Computed values

Compound & System & Functional & Remark & Core-level Hf 4f7/2 binding-energy shift (relative to the substrate's own line) [eV] \\
\hline
fluorinated monoclinic HfO2(-111), with 18.3 F per nm² & surface Hf atom (bonded to 4 O and 4 F; 2.4 Å below the adsorbate-free surface's top heavy atom; one of 3 alike) beside intact adsorbed Ta(NMe2)5, coverage 0.76 per nm² & PBEsol ΔSCF on r²SCAN+rVV10 geometries & its lab check passed, but had no case like this; the surface is metastable, as it has a lower form; a bond of the surface opens; less sure, as electrons probably drifted into a level that the hole pulls down; less sure for a transition metal in a compound & 0.69 \\